First-principles data

Compound, Case, Theory, Remark, Reactive adsorption energy from the gas (negative if exothermic) [eV]
Hf(OiPr)4 adsorbed on amorphous SiO2 with 4.1 Si-CH3 per nm², "coverage 0.34 per nm², reacted: split into HfC9H21O3 (on O) and C3H7O (on Si), 1 Hf-O bond opened", r²SCAN+rVV10, "not checked against measurements; one small patch, and a learned potential made the glass; counts from the monomer, though the vapour can be largely dimers; other products may be lower", -1.53
"SiH2 on a Si(100)-(2×1) slab whose dimers each hold one OH and one H, with all OH on the same side of the row", "coverage 0.85 per nm², reacted: SiOH3 (with OH from the surface, on Si)", r²SCAN+rVV10, not checked against measurements; other products may be lower, -3.27